First-principles data

Task: estimate the DFT (r2SCAN) result for Cl substituting for Al at the Σ3 (112)[1-10] symmetric tilt grain boundary in L12 Al3Sc (substituting on the most open Al site, one solute atom per 1.64 nm²) (remark: not checked against measurements).
Answer: segregation energy E$_{seg}$ (zero: solute substituting in bulk Al$_{3}$Sc, negative: bound) -1.27 eV